Simulation summary

* a Ge dangling bond (backed by two Ge and one Si) with added SH near the interface of SiO2 on relaxed Si0.25Ge0.75(001), 0.5 Å into the Si0.25Ge0.75 from interface 2: r2SCAN (remark: one site in one model; the site was built around H, so may be tight; a lower structure may be missing; its depth differs with its charge; not checked against measurements) passivation reaction energy (negative if exothermic) exchanging atoms with orthorhombic S8 and H2 molecules (Fermi level at mid-gap of Si0.25Ge0.75) -0.63 eV, passivation reaction energy (negative if exothermic) from H2S, releasing 1/2 H2 (Fermi level at mid-gap of Si0.25Ge0.75) -0.35 eV